Q: What does HSE06 hybrid DFT give for rhombohedral CdGaSbS (R3m, No. 160) (under biaxial strain of -1.5% in the (11-20) plane)?
A: The calculated smallest valence-to-conduction band gap at the same k-point is 0.891 eV.

Q: What does r2SCAN meta-GGA give for monoclinic Ti₅Rh (C2/m, No. 12)?
A: The average volume per atom is 16 Å^3/atom.